Calculated properties

* B3 AlAs, Te–Si defect pair (TeAs–SiAl), q = 0: r2SCAN meta-GGA (remark: such values missed their lab check; one k-point can split like atoms by about 0.3 eV) initial-state As 3d core-level binding-energy shift relative to the perfect crystal, averaged over 3 atoms 2.6 Å from the defect center 0.16 eV, initial-state As 3d core-level binding-energy shift relative to the perfect crystal, averaged over 3 atoms 5.0 Å from the defect center -0.08 eV, As 3d initial-state CLS (binding-energy scale, perfect-crystal reference) of one atom at a distance of 6.4 Å from the defect centre -0.11 eV
* cubic BAs (F-43m), As on B's site next to interstitial H, charge -1: r2SCAN meta-GGA (remark: such values missed their lab check; one k-point can split like atoms by about 0.3 eV) As 3d initial-state CLS (binding-energy scale, perfect-crystal reference) of one atom at a distance of 0.8 Å from the defect centre -0.62 eV, initial-state As 3d core-level binding energy shift relative to the pristine crystal, averaged over 2 atoms at 2.4 Å from the defect center (lower value of 2 inequivalent site types at that distance) -0.48 eV, initial-state ΔE_B(As 3d) w.r.t. perfect crystal (one atom at r = 2.4 Å from defect center, higher-valued of 2 site types at this r) -0.31 eV, As 3d initial-state CLS (binding-energy scale, perfect-crystal reference) of one atom at a distance of 3.0 Å from the defect centre -0.27 eV, initial-state As 3d core-level binding-energy shift relative to the perfect crystal, averaged over 2 atoms 3.1 Å from the defect center -0.25 eV, As 3d initial-state CLS (binding-energy scale, perfect-crystal reference) of one atom at a distance of 3.4 Å from the defect centre -0.92 eV
* zinc-blende GaAs (F-43m), Cu on Ga's site next to interstitial H, charge -1: r2SCAN meta-GGA (remark: such values missed their lab check; one k-point can split like atoms by about 0.3 eV) As 3d initial-state CLS (binding-energy scale, perfect-crystal reference) of one atom at a distance of 2.4 Å from the defect centre 0.02 eV, initial-state As 3d core-level binding-energy shift relative to the perfect crystal, averaged over 3 atoms 2.6 Å from the defect center -0.68 eV